DFT results

| Compound | Symmetry | System | Theory | Remark | Result |
|---|---|---|---|---|---|
| fivefold site on the (100) surface of ScF3 | - | reaction Sc* + 3 F* + 3 Si(CH3)3(OCH3)(g) → Sc vacancy + Sc(OCH3)3(g) + 3 SiF(CH3)3(g) at a top Sc atom (originally bonded to 5 F), surface unit cell of 1.62 nm² | HSE06-D3(BJ)//r²SCAN+rVV10 | r2SCAN+rVV10 missed its lab check on which materials etch; the vacancy's form may be peculiar to r2SCAN+rVV10 | total reaction energy per atom removed 5.82 eV |
| aqueous cleavage of the In-N bond of [In(OH)3-NH2]⁻ (a cluster model of InN in an alkali) by F⁻ | - | 3 additional explicit H₂O, etchant at 1 mol L⁻¹, path starting with binding of the new group at the metal center | ωB97M-V/SMD//B3LYP-D4 | this method missed its lab check; continuum solvation is poor at so high a charge; the metal has fewer neighbors than in many solids, so may react far more easily than its film; the metal may hold too few waters; ωB97M-V's barriers on metals are below measured ones | ΔG‡ component at 25 °C from the electronic energy in vacuum 11.7 kJ mol⁻¹; contribution of implicit solvation to the free energy of activation at 25 °C 15.9 kJ mol⁻¹; ΔZPE‡ at 25 °C -2.0 kJ mol⁻¹; ΔH‡_thermal (25 °C, excl. ZPE) -1.2 kJ mol⁻¹; contribution of the entropy of activation to ΔG‡ at 25 °C (−TΔS‡) 2.3 kJ mol⁻¹ |
| α-PbO2-type TiO2 with 1 B and 1 Ta both substituting for Ti per 8 formula units | - | lowest-energy configuration found, zero stress | HSE06 on r²SCAN+rVV10 geometries | the same calculation in r2SCAN+rVV10 missed its lab check; these methods wrongly put other TiO2 phases below rutile; the α-PbO2-type cell's phonons weren't tested | ΔE_tot w.r.t. the rutile-type phase 18.5 meV per formula unit |
| isolated neutral Sc–In atom pair | - | lowest-lying state found, measured from the free-atom dissociation limit | scalar-relativistic ωB97M-V | not checked against measurements | interaction potential at an internuclear distance of 1.3 Å 48.11 eV; interaction potential at an internuclear distance of 1.4 Å 33.18 eV; interaction potential at an internuclear distance of 1.5 Å 22.80 eV; interaction potential at an internuclear distance of 1.6 Å 15.71 eV; interaction potential at an internuclear distance of 1.8 Å 7.496 eV; interaction potential at an internuclear distance of 2 Å 3.449 eV |
| amorphous In-Ga-Zn oxide (In:Ga:Zn = 1:3:2) | - | O atom (bonded to 2 In and 1 Ga; 2.79 Å from the defect) at an O vacancy holding two H (charge +2; as one H on metal and a hydroxyl; the missing O was bonded to 1 In, 1 Ga and 2 Zn; nearest metals Ga at 1.7 Å, Zn at 2.1 Å, Zn at 2.3 Å, In at 2.8 Å and Ga at 3.5 Å) | HSE06 on r²SCAN geometries | such values missed their lab check; a learned potential made the glass | nuclear quadrupole coupling constant C_Q of ¹⁷O 5.65 MHz |
| gas-phase dissociative ionization e⁻ + Cu(dmap) → Cu + dmap⁺ (rearranged) + 2 e⁻ | - | dmap: 1-dimethylamino-2-propoxo | ωB97M-V//ωB97X-D3(BJ) | not checked against measurements | thermochemical reaction threshold ΔE(0 K) 7.89 eV |
| clean (110) surface of tungsten | - | tricarbonyl(trimethylenemethane)ruthenium adsorbed on a full inhibitor layer of butanal (bound by butanal → C4H7O* + ½ H2; 4.0 per nm²), 1.48 nm² surface unit cell | transition-state theory on optB88-vdW//r²SCAN+rVV10 | not checked against measurements; with estimated vibrations | base-10 logarithm of the rate constant for desorption of the intact molecule in s⁻¹ at 150 °C 12.4 |
| gas-phase dissociation tBu-dad → (CH3)3CNCHCHNC(CH2)(CH3)2 + H | - | parent molecule: 1,4-di-tert-butyl-1,4-diazabutadiene | ωB97M-V//ωB97X-D3(BJ) | not checked against measurements | bond dissociation energy at 0 K 4.34 eV |
| 4H-SiC | P63mc | O_{i} defect, 4H host, orientation-averaged, 1×10²⁰ defects per cm³ in charge state -2, scattering by free electrons and holes omitted | PBEsol (partly with r²SCAN force constants) + T-matrix and Boltzmann transport | the same calculation in r2SCAN missed its lab check on dopants that give free carriers; the defect's scattering is probably a little low | lattice thermal conductivity κ_L at 300 K with the defect modeled as a massless force-constant perturbation 276 W/(m K) |
| benzaldehyde adsorbed on hydroxylated anatase TiO2(001), with 4.7 terminal OH per nm² | - | adsorbed as the whole molecule, 0.78 per square nanometre | rev-vdW-DF2//r²SCAN+rVV10 | not checked against measurements; the real surface's reconstruction is left out | binding energy to the surface (negative if bound) -0.85 eV |
| fluorinated monoclinic ZrO2(-111), with 18.0 F per nm² | - | ligand transfer F* + AlCl3 → Cl* + AlFCl2, which hands Cl to a top Zr atom (originally bonded to 5 F and 3 O), 1.33 nm² cell | r²SCAN+rVV10 | this method missed its lab check on barriers; a higher saddle may lie on the way; the starting site has a lower form; the surface is metastable, as it has a lower form | intrinsic barrier from the adsorbed state 0.70 eV; E_TS relative to the separated reactants -0.80 eV; transition-state energy relative to the adsorbed products 0.01 eV; overall energy barrier, desorption included (largest energy rise from any state to any later state) 1.67 eV |
| gaseous Cu(acac)2 | - | name: bis(acetylacetonato)copper | ωB97M-V//ωB97X-D3(BJ) | - | C 2p AO contribution to the ionized MO (vertical ionization) 56 %; O 2p AO contribution to the ionized MO (vertical ionization) 37 %; RMS radius of the orbital vacated by vertical ionization 2.0 Å |
| the aqueous cleavage of the Ge-Si bond of Ge(SiH3)2(OH)-SiH3 (a cluster model of SiGe) by F⁻ | - | 3 further explicit waters, etchant at 1 mol/L, associative path | r²SCAN-D4/SMD//B3LYP-D4 | this method missed its lab check; no saddle was found, so a constrained structure stands in for it | free energy of the Ge–F bond-forming transition state TS1 relative to the isolated reactants at 25 °C 63.1 kJ mol⁻¹ |
| a-InGaZnO (In:Ga:Zn = 1:1:4) | - | Ga atom (bonded to 4 O at 1.82 to 1.93 Å), defect-free, melt-quenched sample 3 | r2SCAN meta-GGA | such values missed their lab check; a learned potential made the glass | ⁷¹Ga NMR quadrupolar coupling parameter C_Q 13.0 MHz; quadrupolar asymmetry parameter η_Q 0.67 |
| diamond cubic Si | - | Hf_{i} defect, charge 0, spin 1, about C3v symmetry, nucleus: Si with 4 Si at 2.33 to 2.48 Å and 1 Hf at 2.82 Å, 2.82 Å from the atom with the most spin, mean of 3 alike | r²SCAN on HSE06 geometries | the ground state is unsure; sensitive to the k-mesh; the isotropic part lacks core polarization | isotropic hyperfine interaction with the ²⁹Si nucleus 1.05 MHz; ²⁹Si dipolar hyperfine coupling T (A∥ = a_iso + 2T) -2.21 MHz |
| TiAl | P4/mmm | randomly located titanium vacancy defects (V_Ti), 11.8 defects per 100 lattice sites, i.e. 24% of the Ti sublattice | GGA-PBEsol | the lattice partly rebuilt itself on relaxing; a cell changed shape, which a film might not allow; not fully relaxed | calculated density 3.57 g cm⁻³; volume dilatation referred to a perfect lattice of as many sites (uncertain by no less than 0.5 percentage points) -6.2 % |